First-principles data

When an iridium-on-lead substitution in B1 PbS (with 6.25% iridium) is calculated with r2SCAN meta-GGA (remark: doubtful), the total spin moment ms of the cell is 1 Bohr magnetons and the largest on-site spin moment is 0.267 Bohr magnetons.

We ran DFT (PBEsol) on Ga₆CdN₂P₅ [Imm2] (close dopant pair) (remark: doubtful: the moment doesn't fit the electron count, so bands are partly filled on this k-mesh) and found that its total spin moment ms of the cell is 0.500 Bohr magnetons and its largest on-site spin moment is 0.075 Bohr magnetons.

We ran RS-DDH on Ni substituting for Rh in RhAsS [Pca21] (1 in 8) (remark: doubtful) and found that its total spin moment ms of the cell is 0.250 Bohr magnetons and its largest on-site spin moment is 0.246 Bohr magnetons.

When a fluorine-on-oxygen substitution (site 1 of 3) in NaH₃N₂C₂O₃ [P2₁/m] (sublattice concentration 1/12) is calculated with TASK, the total spin moment ms of the cell is 0.998 Bohr magnetons and the largest on-site spin moment is 0.499 Bohr magnetons.

When a neutral sulfur vacancy defect (site 3 of 4) in W₂S₂SeTe [P3m1] (supercell of 36 atoms) is calculated with r2SCAN+rVV10, the total spin moment ms of the cell is 0.089 Bohr magnetons and the largest on-site spin moment is 0.019 Bohr magnetons.

When a sulfur-on-tin substitution in cubic antiperovskite SnSr₃O (sublattice concentration 1/8) is calculated with HSE06 hybrid DFT, the total spin moment ms of the cell is 1.999 Bohr magnetons and the largest on-site spin moment is 0.025 Bohr magnetons.

When a neutral gallium vacancy defect (site 1 of 4) in Ga₄InN₅ [Cm] (supercell of 30 atoms) is calculated with PBEsol+D3(BJ), the total spin moment ms of the cell is 2.998 Bohr magnetons and the largest on-site spin moment is 0.249 Bohr magnetons.

When a neutral Fe vacancy in Ba2FeGe2O7 [P-421m] (48-atom cell) is calculated with r2SCAN+rVV10, the total spin moment ms of the cell is 14 Bohr magnetons and the largest on-site spin moment is 3.815 Bohr magnetons.

When a beryllium-on-gallium substitution (6-fold site) in Ga₂GeO₅ [Pnnm] (sublattice concentration 1/8) is calculated with r2SCAN+D3(BJ)-ATM, the total spin moment ms of the cell is 1 Bohr magnetons and the largest on-site spin moment is 0.711 Bohr magnetons.

When a rubidium-on-strontium substitution in rock salt SrO (sublattice concentration 1/16) is calculated with SOGGA11, the total spin moment ms of the cell is 1.001 Bohr magnetons and the largest on-site spin moment is 0.120 Bohr magnetons.

We ran r2SCAN meta-GGA on Te substituting for Br in a sheet of YFBr2 (1 in 18) and found that its total spin moment ms of the cell is 1 Bohr magnetons and its largest on-site spin moment is 0.667 Bohr magnetons.

When a bromine-on-sulfur substitution (site 2 of 3) in wurtzite-stannite CdCu₂SiS₄ (sublattice concentration 1/16) is calculated with DFT-LDA, the total spin moment ms of the cell is 0.926 Bohr magnetons and the largest on-site spin moment is 0.473 Bohr magnetons.